Simulation summary

crystal & space group & system & theory & remark & result \\
\hline
stannite-type Cu$_2$HgSiTe$_4$ & - & $\mathrm{Bi_{Te}}$ defect, 1 in every 16 substituted & r²SCAN & - & calculated energy gap between occupied and unoccupied states 0.000 eV \\
ordered MgSi$_{0.5}$Ge$_{0.5}$O$_3$ & P1 & - & GGA-PBEsol & - & calculated energy gap between occupied and unoccupied states 0.652 eV \\
Ba4BO7 & P1 & middle pair & LC-ωPBE & - & calculated energy gap between occupied and unoccupied states 4.969 eV \\
1T-Se$_2$Sn & - & $\mathrm{Si_{Se}}$ defect, 1 in every 18 substituted & r2SCAN+rVV10 & - & calculated energy gap between occupied and unoccupied states 0.130 eV \\
Al$_2$Ge$_4$Sr$_3$ & C2/m & - & HSE & - & calculated energy gap between occupied and unoccupied states 0.000 eV \\
IrLi$_3$O$_4$ & P-1 & $\mathrm{Va_{O}}^{0}$ defect (next to 2 Ir and 4 Li), 32-atom simulation cell & M06-SX & - & calculated energy gap between occupied and unoccupied states 1.693 eV; net spin magnetic moment per cell 0.000 Bohr magnetons; maximum site-projected spin moment 1.489 Bohr magnetons \\
Ba$_2$MnO$_3$ & C2/c & $\mathrm{La_{Ba}}$ defect (site 2 of 2), 1 in every 8 substituted & HISS & not the ground state & calculated energy gap between occupied and unoccupied states 1.168 eV; net spin magnetic moment per cell 19 Bohr magnetons; maximum site-projected spin moment 4.167 Bohr magnetons \\
GaIn$_2$PSb$_2$ & P3m1 & $\mathrm{Ga_{P}}^{0}$ defect, 24-atom simulation cell & MN15 & doubtful: the moment doesn't fit the electron count, so bands are partly filled on this k-mesh & calculated energy gap between occupied and unoccupied states 0.000 eV; net spin magnetic moment per cell 1 Bohr magnetons; maximum site-projected spin moment 0.137 Bohr magnetons \\
monoclinic As2Se3 & P21/c & I substituting for Se (site 2 of 3), 1 in 24 & HSE06+SOC & - & calculated energy gap between occupied and unoccupied states 1.002 eV; net spin magnetic moment per cell 0.993 Bohr magnetons; maximum site-projected spin moment 0.335 Bohr magnetons; maximum absolute m$_{orb}$ over all atomic sites 0.005 Bohr magnetons \\
F$_7$HK$_2$Ti & P2$_1$/m & $\mathrm{O_{F}}$ defect (site 2 of 5), 1 in every 28 substituted & DFT-LDA & - & calculated energy gap between occupied and unoccupied states 0.561 eV \\
CdO$_8$Sn$_7$ & Amm2 & - & r2SCAN+D3(BJ) & - & calculated energy gap between occupied and unoccupied states 0.166 eV \\
Cu$_2$MgO$_8$P$_2$ & P1 & $\mathrm{As_{P}}$ defect (site 2 of 2), 1 in every 8 substituted & HSE & - & calculated energy gap between occupied and unoccupied states 3.686 eV; net spin magnetic moment per cell 0.000 Bohr magnetons; maximum site-projected spin moment 0.806 Bohr magnetons \\
Sb4Se3 & R-3m & neutral H interstitial, 28-atom cell & HSE06+D3(BJ) & - & calculated energy gap between occupied and unoccupied states 0.000 eV \\
PbZrO3 & Imma & Au substituting for Pb, 1 in 8 & LC-ωPBE & - & calculated energy gap between occupied and unoccupied states 4.744 eV; net spin magnetic moment per cell 1 Bohr magnetons; maximum site-projected spin moment 0.493 Bohr magnetons \\
SnPt3S4Se4 & P-3m1 & Cl substituting for Se (next to 3 Pt), 25% Cl & rSCAN & - & calculated energy gap between occupied and unoccupied states 0.000 eV \\
D019 AlTi$_3$ & - & $\mathrm{Ge_{Ti}}$ defect, 1 in every 18 substituted & MS-B86bl & - & calculated energy gap between occupied and unoccupied states 0.000 eV \\